DFT results

[ωB97M-V/SMD//B3LYP-D4] Si–C scission in SiF₃–CH=CH₂ by aqueous OH⁻ (low-k film cluster model, as made or after plasma exposure), 3 further explicit waters, etchant at 1 mol/L, associative path (remark: this method missed its lab check; the change with temperature is unreliable): overall free-energy barrier ΔG‡ (80 °C, largest climb from the reactants or any earlier minimum) = 131.3 kJ mol⁻¹, lg(k/s⁻¹) per bond from Eyring theory at 80 °C and c(etchant) = 1 mol/L = -6.5
[RPBE] Zr at the Σ13 (431)[1̄11] symmetric tilt grain boundary in bcc Mo, one solute atom per 1.01 nm² (remark: only its sign in r2SCAN was checked against measurements): solute-induced change in the work of separation per solute atom in the Rice-Wang model, solute staying where cleavage leaves it (negative = embrittling) = -0.05 eV